Computed values

At the r²SCAN level, Ca substituting for Sr in Sr2Pt3AgAl4 [P-4m2] (1 in 8) shows an electronic DOS in a window of about ±0.4 eV centered on the Fermi energy of 0.501 states/eV per atom.
According to HSE, Zn$_{\mathrm{Mg}}$ in Mg-Mn-Sn compound MgMnSn [P4/nmm, no. 129] (1 in every 8 substituted) has an electronic DOS in a window of about ±0.4 eV centered on the Fermi energy of 0.274 states/eV per atom, a spin polarisation of the electronic states near the Fermi level of -15.36 %, a net spin magnetic moment per cell of 33.41 μ_B and a largest single-site spin moment (m$_{max}$) of 4.389 μ_B.